Q: What does r2SCAN+rVV10 on rescaled rev-vdW-DF2 geometries give for one Pt atom filling a single Mo vacancy 1.1 Å beneath the Si-terminated (112) facet of tetragonal-phase MoSi2 (remark: the same calculation in rev-vdW-DF2 missed its lab check on pure metals)?
A: The substitutional formation energy E_form (Pt supplied by solid platinum, Mo removed to solid molybdenum) is 0.53 eV and the E_seg (vs. equivalent site 5.0 Å deep, negative when this site is preferred) is -1.04 eV.

Task: estimate the transition-state theory on HSE06-D3(BJ)//r2SCAN+rVV10 result for the reaction MoF6 → MoF5* + F* (with one of the surface's O pulled off it and onto the Mo in the product's settled form) on amorphous HfO2 with 6.7 F per nm² (1.19 nm² cell, gas at 10 Pa) (remark: r2SCAN+rVV10 missed its lab check on sticking probabilities; one patch of a glass that a learned potential made; the slab has a lower form).
Answer: decadic logarithm of the reverse reaction rate constant, k in s⁻¹, at 250 °C 1.4

Q: What does r2SCAN-D4//PBE0-D3(BJ) give for the gas-phase reaction [AgBr]2 → 2 AgBr (remark: not checked against measurements)?
A: The Δ_dissH(298 K) is 190.2 kJ mol⁻¹.

Task: estimate the PBE0-D3(BJ)/SMD//B3LYP-D4 result for neutral Si–N bond hydrolysis in Si(CH3)(OH)2–NHSiH3 (SiCN cluster model) in water (3 further explicit waters, in pure water, associative path) (remark: this method missed its lab check; the change with temperature is unreliable; ωB97M-V's Si-N barriers are far below those from measured etch rates).
Answer: log10 k (Eyring, per bond, k in s⁻¹, 80 °C, pure water) -2.7 and log10 k (Eyring, per bond, k in s⁻¹, 160 °C, pure water) -1.6

Task: estimate the r2SCAN+rVV10 result for zb-Al0.67Sc0.33N with 6.25% of the cations replaced by Mg and 2.08% of the N sites left vacant for charge compensation (stress-free, one quasi-random Al29Sc16Mg3N47 cell) (remark: not checked against measurements).
Answer: a lattice parameter 4.564 Å

Q: What does r2SCAN give for beryllium at the aluminum position (BeAl) in zinc-blende AlP?
A: The Bader charge of the Be atom in charge state -1 is 1.61 e.

Task: estimate the LC-ωPBE-D3(BJ)/SMD//B3LYP-D4 result for the aqueous cleavage of the Al-O bond of [Al(H2O)5-OH2]³⁺ by water (3 further explicit waters, in pure water, water exchange) (remark: this method missed its lab check; continuum solvation is poor at so high a charge).
Answer: ΔGRC relative to isolated reactants (T = 25 °C) -33.4 kJ mol⁻¹, activation free energy ΔG‡ for breaking the Al-O bond at 25 °C (referenced to infinitely separated reactants) 24.0 kJ mol⁻¹ and ΔG of the product complex vs. separated reactants (25 °C) -28.2 kJ mol⁻¹

Q: What does r2SCAN+rVV10//rev-vdW-DF2 give for the (2 0 1) surface plane of RhSi in No. 62 (outer planes as cut: Rh/Si/Si/Rh at depths of 0.0/0.3/0.7/1.1 Å, axes: 5.6 × 3.1 × 6.4 Å) (remark: not checked against measurements)?
A: The γ_surf is 2.7 J/m2.

Task: estimate the harmonic transition-state theory on RPBE//rev-vdW-DF2 result for CO2* dissociation to CO* + O* on O/Ir(111) with an initial coverage of 9.7 O atoms/nm² (1.03 nm² cell) (remark: the layer rearranges into a higher form than its reference, and a lower one may exist; the search may have missed a lower arrangement of the layer; the reactant is unbound in this method, so this means little).
Answer: lg(k_fwd/s⁻¹) at 200 °C -15.1, lg(k_fwd/s⁻¹) at 300 °C -10.6 and lg(k_fwd/s⁻¹) at 400 °C -7.5

Task: estimate the HSE06-D3(BJ)//r2SCAN+rVV10 result for the reaction O-H* + MoO2Cl2 → O-MoOCl2(OH)* on hydroxylated monoclinic ZrO2(-111) facet bearing 4.5 bridging OH groups per square nanometer (1.33 nm² cell) (remark: r2SCAN+rVV10 missed its lab check on barriers; includes a rearrangement of the surface).
Answer: activation barrier from the adsorbed state 1.24 eV

Task: estimate the r2SCAN+rVV10//rev-vdW-DF2 result for CH3CH2CH2CH2 adsorbed on Ru/Si-terminated CsCl-type RuSi(110) (remark: the same calculation in rev-vdW-DF2 missed its lab check).
Answer: E_form using CH4 gas and H2 gas as references 2.50 eV

Task: estimate the r2SCAN + a Boltzmann size-effect model result for Li2IrIn in No. 216 ((110) top surface, current along [1-10], single crystal with fully diffuse surfaces) (remark: not checked against measurements; its bulk resistivity comes from a calculation that missed its lab check).
Answer: film resistivity ρ at t = 5 nm, T = 295 K 14.5 μΩ·cm, film resistivity ρ at t = 10 nm, T = 295 K 11.3 μΩ·cm and film resistivity ρ at t = 20 nm, T = 295 K 9.47 μΩ·cm

Q: What does rev-vdW-DF2 give for the reaction Al(acac)(CH3)2* → Al(CH3)2* + acac* on Mo(111) (acac: acetylacetonate) (remark: this method missed its lab check; the barrier may be far too high, as the path may not begin at the reactant's lowest pose)?
A: The activation barrier relative to the adsorbed reactant is 0.44 eV and the transition-state energy relative to the gas-phase reactant is -2.60 eV.

Q: What does ωB97M(2)//PBE0-D3(BJ) give for the gas-phase reaction SnH2(OMe2) → SnH2 + Me2O (remark: not checked against measurements)?
A: The bond dissociation enthalpy (BDE) at 298 K is 66.5 kJ mol⁻¹.

Task: estimate the r2SCAN+rVV10 result for the reaction CH3* + H* → CH4(g) (recombinative desorption) at two top atoms that surface each other across a trough (Si-CH3 and Si-H) on otherwise hydrogen-covered silicon (110) surface (1.25 nm² cell).
Answer: ΔZPE of the activation barrier, relative to the path's initial state -0.12 eV and zero-point vibrational energy (ZPVE) correction to the reaction energy for forming the separated products 0.00 eV

Task: estimate the HSE06 result for a Ga vacancy with added 2 H near the interface of amorphous Al2O3 on amorphous InGa3Zn2O8 (2.2 Å into the amorphous InGa3Zn2O8 from interface 1) (remark: one site in one model).
Answer: total spin magnetic moment (q = +2) 1 μ_B and maximum Hirshfeld spin moment on a single atom (O), charge state +2 0.58 μ_B

Task: estimate the r2SCAN result for the 12 O atoms (those within 4 Å of the defect) at an O vacancy (charge +2; the missing O was bonded to 2 In and 2 Zn; nearest metals Zn at 2.1 Å, In at 2.3 Å, In at 2.4 Å, Zn at 2.6 Å and Ga at 3.2 Å) in amorphous InGaZnO4 (remark: not checked against measurements; a learned potential made the glass; without the cell's charged background, about 0.2 eV higher per unit of positive charge).
Answer: average initial-state O 1s core-level binding energy shift relative to the same atoms in the defect-free structure 0.42 eV

Q: What does PBE0-D3(BJ)//ωB97X-D3(BJ) give for H⁻ production by DEA to gas-phase ZrH2 with ZrH as the neutral fragment (remark: not checked against measurements; a ground state's spin is unsure)?
A: The 0 K thermochemical limit for the reaction is 2.28 eV.

Task: estimate the r2SCAN+rVV10 result for a vacuum-separated Hf0.5Zr0.5O2 (011) slab containing 8 cation planes and constructed from the non-centrosymmetric orthorhombic structure (space group Pca2_1) (polar axis c, Hf and Zr in alternate planes, with 1 HF taken up on each face per 37 Å² cell) (remark: not checked against measurements; it may have no barrier to the lower form; only metastable).
Answer: mean bond length of F bound to 1 cation (at the polarization's positive face) 1.92 Å, mean Bader charge of F bound to 1 cation (at the polarization's positive face) -0.71 e, average bond length of 3-fold coordinated O at the positive polar surface 2.11 Å, mean Bader charge of 3-coordinate oxygen at the positively polarised face -1.30 e, mean bond distance to the cations for 2-coordinate OH on the positively polarised face 2.22 Å and ⟨q_Bader⟩ for OH coordinated by 2 cations on the positive polar face -0.71 e

Task: estimate the HSE06 on r2SCAN+rVV10 geometries result for indium-doped wurtzite AlN (33.3% of cation sites) ((0001) film at -3% biaxial strain, one quasi-random Al32In16N48 cell, lowest unconstrained path found for polarization reversal in 48 formula units) (remark: not checked against measurements).
Answer: polarization switching barrier 91.0 meV per formula unit

Q: What does HSE06 ΔSCF on r2SCAN+rVV10 geometries give for a C atom (bonded to 3 H and C) of intact adsorbed EtOH on bare AlN(10-10) (coverage 1.08 per nm²) (remark: not checked against measurements; at best metastable, as a reacted form is lower)?
A: The core-level C 1s binding-energy shift (relative to C bonded to 3 H and C in gaseous EtOH) is -0.06 eV.

Q: What does B3LYP-D4/C-PCM give for the first intermediate in the aqueous cleavage of the Si-O bond of Si(OH)3-OSi(OH)3 (a cluster model of SiO2) by H2O2 (keeping its O-O bond) (3 further explicit waters, etchant at 1 mol/L, associative path; at this point: adduct)?
A: The length of the Si–O bond to the leaving group is 1.666 Å.

Task: estimate the RPBE result for Si dangling-bond defect of the Si_2O≡Si type near the interface of Al2O3 on Si(001) (0.6 Å into the Si from interface 1, the upper (001) face of Si against Al2O3, total charge 0, reaction: Si• + H2O → Si-OH + H) (remark: one path at one site in one model; the released atom ends up bonded, not free; an end point may not be fully relaxed; more than one step, with one saddle converged; not checked against measurements).
Answer: back-reaction barrier, Eb,rev 0.55 eV

Task: estimate the r2SCAN result for WC in P-6m2 (remark: not checked against measurements).
Answer: area-normalized bulk ballistic conductance G_bal/A along [11-20] at 300 K 0.264 ×10¹⁵ S/m²